Ag2CuSn [Pmn21], (100) surface, 9.2 Å film / DFT (PBEsol) / surface energy σ: 0.81 J/m2
CuAu-ordered In0.5Ga0.5Sb [P-4m2, tetragonal] / rev-vdW-DF2 / maximum zone-centre vibrational frequency of the computational cell: 174.3 cm^-1 / enthalpy of mixing ΔH_mix from the F-43m end members InSb and GaSb: 14.61 meV atom⁻¹
AuGa2 [I4/mcm, tetragonal] / DFT (PBEsol) (remark: doubtful: it includes the strain energy of another functional's geometry) / formation energy from the elements: -0.13 eV per atom
CHfNTi [P4/mmm, tetragonal], neutral nitrogen vacancy (V_N), biaxially strained by +0.5% in the (001) plane (ordered-cell indices), supercell of 32 atoms, chemical potentials of the pure elements / DFT (PBE) / formation energy: 3.46 eV
Mg5O6Zn [C2/m, monoclinic], neutral magnesium vacancy (V_Mg) (site 2 of 3), 36 atoms per supercell / r2SCAN0 / theoretical max. energy gap near E_F: 4.356 eV / theoretical E_gap (HOMO-LUMO): 1.529 eV / total spin moment per cell: 2 Bohr magnetons / largest single-site spin moment (m_max): 0.484 Bohr magnetons
wurtzite OZn / DFT (PBEsol) / formation energy from the elements: -1.46 eV per atom [lab value: formation enthalpy -348 kJ/mol, or -1.803 eV/atom (zincite, 298 K)]
O2Zr, (100)-oriented film, ≈8-Å-thick layer / PBE0@PBE / VBM depth below vacuum: 8.96 eV
SSeTi [P-3m1, trigonal], atomically thin sheet, 1-layer-thick film / PBE+D3(BJ) / ⟨d_NN⟩: 2.472 angstrom / vertical distance between the top and bottom atoms: 3.128 angstrom / unit-cell edge length a: 3.376 angstrom